Calculated properties

Q: What does HSE06 hybrid DFT give for Ge5C [Imm2]?
A: The average DOS within approximately ±0.4 eV of the Fermi level is 0.033 states/eV per atom.

Task: estimate the WC result for Hf2AlN [C2/m].
Answer: average DOS within approximately ±0.4 eV of the Fermi level 0.355 states/eV per atom

Task: estimate the r2SCAN+SOC result for La4Ga3Si5 [Cm] (on the lattice of Sc4Ga3Si5).
Answer: average DOS within approximately ±0.4 eV of the Fermi level 0.521 states/eV per atom

Q: What does DFT (PBEsol) give for La4Ga2Sn3Ge3 [C2]?
A: The average DOS within approximately ±0.4 eV of the Fermi level is 0.474 states/eV per atom.

Task: estimate the DFT (PBEsol) result for GdCoGe3 [Fmm2].
Answer: average DOS within approximately ±0.4 eV of the Fermi level 0.506 states/eV per atom, spin polarization near the Fermi level -35.88 %, ω_max(Γ) of the simulation cell 326.5 cm⁻¹ and max. atomic spin moment ms 6.925 μ_B

Task: estimate the PBEsol+SOC result for Pd3FeAg2 [P4/mmm].
Answer: average DOS within approximately ±0.4 eV of the Fermi level 0.679 states/eV per atom, max. atomic spin moment ms 3.141 μ_B and highest atom-resolved orbital moment mL in absolute value 0.062 μ_B

Q: What does HISS give for ScZrIn [Cmcm] (remark: doubtful: a missing or small moment may come from starting with too little spin, or none)?
A: The average DOS within approximately ±0.4 eV of the Fermi level is 0.906 states/eV per atom.

Task: estimate the TPSS result for Sc4HfZrN4 [C2/m].
Answer: average DOS within approximately ±0.4 eV of the Fermi level 0.471 states/eV per atom